Computed values

(101)-oriented alpha-cristobalite SiO2 with a silanol number of 4.9 OH/nm2 (all single silanols), reaction Ga-O-H* + ZnEt2 → Ga-O-ZnEt* + C2H6 (next cycle's ligand exchange; following O-H* + GaMe3 → O-GaMe2* + CH4 and then O-GaMe2* + H2O → O-GaMe(OH)* + CH4 and then O-GaMe(OH)* + H2O → O-Ga(OH)2* + CH4; the grafted Ga is bonded to one O and one OH of the surface), periodic cell with a 1.63 nm² cross section by r²SCAN+rVV10 (remark: the starting surface has a lower form; charges from the smooth valence density) => net Bader charge of the reacting O at the TS -1.25 e, net Bader charge of the reacting H at the TS 0.44 e, net Bader charge of the reacting Zn at the TS 0.93 e, net Bader charge of the reacting C at the TS -0.39 e